DFT results

crystal & symmetry & case & theory & remark & result \\
\hline
AlCrLa₃S₇ (101̄) & No. 4 & outermost layer S, subsurface S and La & r²SCAN & - & empty surface states below conduction bottom 0.14 eV; tensile surface stress averaged over directions 1.6 N/m \\
In7GaO12 & C2/c & Cl on O's site, site 8f at 0.13 0.37 0.04 & r²SCAN with HSE06 band edges & - & transition level above valence band (+1/0) 2.63 eV; transition level below conduction band (+1/0) 0.02 eV \\
Te₉V₂ (110) & No. 15 & outermost layer 2 Te, subsurface V & r²SCAN+rVV10 & - & tensile surface stress averaged over directions 0.2 N/m \\
rock-salt magnesium oxide & - & diffusion of the F_O-V_O complex, q=+3 & HSE & The guest and the vacancy have formal charges of one sign, so they may repel, and be kept together only by the definition & migration barrier (in all three dimensions) 1.52 eV; top of the highest hop in which the guest moves 1.25 eV \\
magnesium orthovanadate (Mg₃V₂O₈) & No. 64 & (130) facet, outermost layer O (out of MgO₂), subsurface MgO (out of MgVO), half a layer of O, V (out of MgVO), O, MgO (out of MgO₂) and O, from the bulk band edges & r²SCAN & - & electron affinity 4.96 eV \\
PbTe₃ (110) & No. 123 & outermost layer PbTe₃, subsurface PbTe₃ & r²SCAN+rVV10 & - & work function 4.60 eV \\
AuMg₄Pt₃ (001) & No. 123 & outermost layer half a layer of Au, subsurface Mg & r²SCAN & - & outer atoms move out from slab middle (Au) -0.15 Å \\
hafnium oxide (HfO₂) & No. 29 & Ti-Sc pair (Ti_Hf–Sc_Hf) & HSE & the host may rearrange around Sc_Hf–Ti_Hf(+1) & transition level above valence band (+1/0) 0.59 eV; transition level below conduction band (+1/0) 5.50 eV \\